Computed values

When the (010) surface of BeCd2SSe2 [Imm2] (12.3 Å film) is calculated with SCAN (remark: doubtful: it includes the strain energy of another functional's geometry), the E_surf is 0.42 J m-2.